Simulation summary

Calculations on tetragonal CuPdMg4 (space group I422, No. 97) with DFT (r2SCAN) yield a bulk modulus of 65 GPa.

Calculations on monoclinic Sn2Hf3Ga4O16 (space group C2/m, No. 12) with DFT (r2SCAN) yield a bulk modulus of 182 GPa.

With r²SCAN+rVV10, we obtain for tetragonal CdSb2 (space group P41212, No. 92) a bulk modulus of 40 GPa.

Calculations on rhombohedral Ti2HfB2C2 (space group R-3m, No. 166) with DFT (r2SCAN) yield a bulk modulus of 248 GPa.